{"formula": "clean Ru(0001) surface", "case": "trihydrido(trimethylamine)aluminium adsorbed on a full inhibitor layer of (dimethylamino)trimethylsilane (bound by SiMe3(NMe2) → SiC5H14N* + ½ H2; 1.9 per nm²), cell footprint 1.57 nm²", "xc": "r2SCAN+rVV10", "remark": "it binds more strongly between the inhibitors", "shortest distance from the molecule's Al to an inhibitor's H [Å]": 3.09, "height of the precursor's Al above the undisturbed layer's top heavy atom [Å]": 2.4, "net Bader charge of the adsorbed molecule [e]": 0.01}